{"formula": "C interstitial at the Σ27 boundary joining (1 -4 1) and (-11 -4 5) planes of two bcc Mo grains, asymmetric, misorientation 35.4°", "case": "site no. 57 of 67 in order of increasing energy from a machine-learning potential, 0.79 solutes per nm²", "xc": "LAK + Landauer transport", "remark": "the same calculation in r2SCAN missed its lab check on pure metals' clean boundaries", "impurity-induced excess boundary resistance (resistance × area) [fΩ m²]": 0.032, "RA [fΩ m²]": 1.03, "R̄ (incident from (1 -4 1) grain) [%]": 55.1, "R̄ (incident from (-11 -4 5) grain) [%]": 54.3, "Landauer conductance per unit cross-sectional area [×10¹⁵ S/m²]": 0.5321}
{"formula": "Mn at the Σ17 (410)[001] symmetric tilt grain boundary in fcc Cu", "case": "substitutional solute on the Cu site, 3.79 atoms nm⁻²", "xc": "r²SCAN + Landauer transport", "remark": "this method missed its lab check on pure metals' clean boundaries; the functionals differ widely on the added resistance; what a magnetic solute adds depends strongly on the functional; may not be converged", "impurity-induced excess boundary resistance (resistance × area) [fΩ m²]": 0.031, "RA [fΩ m²]": 0.160, "mean electron reflection probability [%]": 15.4, "Landauer conductance per unit cross-sectional area [×10¹⁵ S/m²]": 0.9607}